First-principles data

Within r2SCAN, the (001) surface of TiTa2O6 [P-1] is found to have a surface energy of 1.29 J/m².

PbNi2V2O8 [I41cd] was studied in r2SCANh, where its largest atomic moment equals 1.68 μB, its magnetisation equals 0.00 T and its lead of parallel spins over the best other order equals -16 meV per magnetic atom.

Within r2SCAN+DMFT at 600 K with J = 1.1 eV and a fixed double counting, Fe₅Ni₄ [I4/mmm, tetragonal] (j: 1.1, double counting: fixed, bands: r2scan, kelvin: 600) is found to have a resistivity's change with a tenth of the assumed scattering rate of 2 %, a paramagnet's power factor at 600 K by DMFT of 0.0 μW/(cm K²) and a paramagnet's electronic thermal conductivity at 600 K by DMFT of 13.1 W/(m K).

HgAu₂SnS₄ [I-42m, tetragonal] was studied in HSE06 (remark: without spin-orbit coupling), where its calculated band gap equals 0.00 eV.

MgIn₂GeN₄ [I-42m, tetragonal] was studied in r2SCAN+rVV10, where its volume equals 13.5 Å³ per atom.

HoNiIn₅ [P4/mmm, tetragonal] was studied in r2SCAN+rVV10, with independent particles, where its film's extinction coefficient k at 193 nm equals 2.21, its film's refractive index n at 193 nm equals 0.81 and its thickness for an optical density of 3 at 193 nm equals 52 nm.

Within r2SCAN, Hf₂CuGe₂ [P4/mbm, tetragonal] is found to have a density of 11.08 g/cm³, an energy above competing phases of 125 meV/atom, a cohesive energy of 5.36 eV/atom and a states at Fermi level of 0.23 per eV per atom.

Within r2SCAN, LiNiMnO4 [Imma] is found to have a shear modulus of 68 GPa and a Young's modulus of 177 GPa.

Within Boltzmann equation in the hybrid HSE06, aluminum tetraoxycarbide [Cmc2₁, orthorhombic] (temperature: 300) is found to have a mean lattice thermal conductivity at 300 K by the Boltzmann equation in HSE06 of 48.55 W/(m K), a lattice thermal conductivity in its worst direction at 300 K by the Boltzmann equation in HSE06 of 37.91 W/(m K), a ratio of the best direction's lattice thermal conductivity to the worst's at 300 K by the Boltzmann equation in HSE06 of 1.60, a mean width of the phonons, as a share of their frequency, at 300 K by the Boltzmann equation in HSE06 of 0.40 % and a share of the lattice thermal conductivity that is tunnelling between modes at 300 K by the Boltzmann equation in HSE06 of 1.00 %.

Within r2SCAN, a (001)-oriented surface of Ca₃Fe₂Re₂O₁₂ [P1, triclinic] is found to have a surface energy of 0.81 J/m².

Within r2SCAN+rVV10, Ti₂(PO₄)₂(SO₄) [Pc, monoclinic] is found to have a shear modulus of 51 GPa and a Young's modulus of 118 GPa.

KTi₄Se₈ [R-3m, rhombohedral] was studied in r2SCAN+rVV10, where its density equals 4.04 g/cm³, its energy above competing phases equals 8 meV/atom, its cohesive energy equals 4.61 eV/atom and its states at Fermi level equals 0.42 per eV per atom.

ordered ScCd₀.₇₅Zn₀.₂₅ [P4/mmm, tetragonal] was studied in Meep, on r2SCAN, where its wire-grid extinction ratio at 193 nm equals 11.1 dB and its wire-grid transmittance at 193 nm equals 30 %.

Within r2SCAN+rVV10, a (110)-oriented surface of HfTe₄Cl₆ [P-1, triclinic] is found to have a surface energy of 0.14 J/m².

Within rev-vdW-DF2, HgC4F6 [P-1] is found to have a density of 3.74 g/cm³ and an energy above competing phases of 485 meV/atom.

Within r2SCAN, LaFeRhSi₂ [I-4m2, tetragonal] is found to have an energy of formation of -0.79 eV per atom.

Within r2SCAN, from the Fermi surface, Hf₂Ga₃ [I4/mmm, tetragonal] is found to have a mean plasma frequency of 5.25 eV.

Al2AsP [R3m] was studied in r2SCAN, where its lattice thermal conductivity along a at 300 K by the Boltzmann equation in r2SCAN equals 69.30 W/(m K), its lattice thermal conductivity along b at 300 K by the Boltzmann equation in r2SCAN equals 69.30 W/(m K), its lattice thermal conductivity along c at 300 K by the Boltzmann equation in r2SCAN equals 49.90 W/(m K), its free path beyond which half of the heat is carried at 300 K by the Boltzmann equation in r2SCAN equals 274.3 nm, its mean lattice thermal conductivity with one isotope of each element at 300 K by the Boltzmann equation in r2SCAN equals 62.83 W/(m K) and its share of the heat-carrying phonons' scattering that is by four-phonon collisions at 300 K by the Boltzmann equation in r2SCAN equals 8.1 %.

Cd2In2O5 [R3m] was studied in r2SCAN, where its volume equals 14.7 Å³ per atom.

Sc₃AlO₆ [Cmc2₁, orthorhombic] was studied in r2SCAN, where its density equals 3.94 g/cm³, its energy above competing phases equals 73 meV/atom and its cohesive energy equals 6.92 eV/atom.

CuScSe₂ [R3m, rhombohedral] was studied in HSE06, where its lattice thermal conductivity in its best direction at 300 K by the Boltzmann equation in HSE06 equals 2.65 W/(m K).

Within r2SCAN+rVV10, Cd3Se2S [Cmc21] is found to have a lattice thermal conductivity along a at 300 K by the Boltzmann equation in r2SCAN of 4.60 W/(m K), a lattice thermal conductivity along b at 300 K by the Boltzmann equation in r2SCAN of 4.51 W/(m K), a lattice thermal conductivity along c at 300 K by the Boltzmann equation in r2SCAN of 4.81 W/(m K), a free path beyond which half of the heat is carried at 300 K by the Boltzmann equation in r2SCAN of 137.2 nm, a mean lattice thermal conductivity with one isotope of each element at 300 K by the Boltzmann equation in r2SCAN of 4.70 W/(m K) and a share of the heat-carrying phonons' scattering that is by four-phonon collisions at 300 K by the Boltzmann equation in r2SCAN of 41.9 %.

In₃AsP₂ [Imm2, orthorhombic] (temperature: 300) was studied in r2SCAN+rVV10, where its lattice thermal conductivity along c at 300 K by the Boltzmann equation in r2SCAN equals 38.07 W/(m K).

Ca₂Zn₃Al₆ [P-62m, hexagonal] was studied in r2SCAN, where its energy of formation equals -0.27 eV per atom.